Al13O20 (C2/m) by r²SCAN -> ΔEf -3.20 eV atom⁻¹
K2BiPaO6 (F-43m) by r²SCAN -> ΔEf -2.34 eV atom⁻¹
YCu31O48 (R3) by r2SCAN+U -> ΔEf -0.55 eV atom⁻¹
Be1 Mg15 O16 (F-43m) by r2SCAN0 -> ΔEf -2.30 eV atom⁻¹
Ba7 Hf4 O15 (I4/mmm) by r2SCAN+rVV10 -> ΔEf -3.52 eV atom⁻¹
O3 P1 Tl1 (P21/c) by HSE -> ΔEf -1.91 eV atom⁻¹
O32 Si1 Sn2 Tc1 Zr12 (P1) by r²SCAN -> ΔEf -3.27 eV atom⁻¹
Al12 W1 (Im-3) by r²SCAN -> ΔEf -0.07 eV atom⁻¹
Ta1 Te2 (C2/m) by r2SCAN+D4 -> ΔEf -0.42 eV atom⁻¹
WO2 (Pbcn) by r²SCAN -> ΔEf -2.05 eV atom⁻¹; vs expt.: WO2 (P21/c): formation enthalpy = -589.5 kJ/mol (298.15 K)
Hg1 Mo1 O4 (P2/c) by r2SCAN+U -> ΔEf -1.45 eV atom⁻¹
Ag1 Cu2 Te4 V1 (P-42m) by r2SCAN+rVV10 -> ΔEf -0.24 eV atom⁻¹
Al3 La1 Te6 (I422) by r²SCAN -> ΔEf -0.87 eV atom⁻¹
La1 Ni8 Pr1 Ru2 (Pmma) by r²SCAN -> ΔEf -0.15 eV atom⁻¹
ScAu2Ga (P4/mmm) by r²SCAN -> ΔEf -0.55 eV atom⁻¹
Hf1 Nb1 O4 (I41md) by r²SCAN -> ΔEf -3.23 eV atom⁻¹
Br2 Ca2 Cl1 F1 I1 Li1 (P21/m) by r2SCAN+rVV10 -> ΔEf -2.46 eV atom⁻¹
Cu1 Ge1 Sb1 Te1 (R3m) by r2SCAN+rVV10 -> ΔEf -0.02 eV atom⁻¹
Bi1 O3 Tl1 (Pna21) by r²SCAN -> ΔEf -1.00 eV atom⁻¹
Ba2 Se1 Te1 (R-3m) by r2SCAN+rVV10 -> ΔEf -2.24 eV atom⁻¹
Bi3SbS6 (P21/m) by r2SCAN+D4 -> ΔEf -0.40 eV atom⁻¹
Fe6 Mn1 Si1 (Pm-3) by r²SCAN -> ΔEf -0.01 eV atom⁻¹
Ba3 Bi4 O12 Pb1 (P1) by r²SCAN -> ΔEf -1.78 eV atom⁻¹
As2 S6 Sr3 (C2/c) by optB86b-vdW -> ΔEf -1.30 eV atom⁻¹